tetragonal BaZnF4 (No. 121) | HSE06 | calculated minimum direct band gap: 7.48 eV | crystallographic density Dx: 4.30 g/cc | energy relative to the most stable decomposition products: 73 meV atom⁻¹
orthorhombic CsRbO (No. 62) | r2SCAN+rVV10 | strongest IR peak position: 211 1/cm | integrated intensity of the strongest infrared band: 448 km/mol per formula unit | volume-normalized sum of all IR mode intensities: 12.56 km/mol per Å³ | strongest IR peak intensity normalized to the sum of all IR intensities: 39 % | highest Γ-point phonon frequency without LO–TO splitting: 296 1/cm
hexagonal Y3Mn3Ga2Al (No. 189) | r2SCAN (remark: the magnetic order is undecided) | max. atomic moment: 4.09 μ_B | magnetization: 0.29 T | spin polarization ratio at the Fermi energy (absolute value): 31 % | energy advantage of parallel spin alignment over the best alternative arrangement: -165 meV per magnetic atom
hexagonal Ba3BiGaO3 (No. 176) | r2SCAN | atomic volume: 25.1 Å³ per atom